We ran PBE+D2 on SiSbAsO₇ (P6₃, No. 173) (remark: doubtful: it includes the strain energy of another functional's geometry) and found that its energy of mixing from SiSb2O7 and SiAs2O7 in the P63/m structure is 12.50 meV/atom.
When Si₂Sb₃AsO₁₄ (P3, No. 143) is calculated with PBEsol (remark: doubtful: the cell and its end members may not have kept one structure), the energy of mixing from SiSb2O7 and SiAs2O7 in the P63/m structure is 10.11 meV/atom.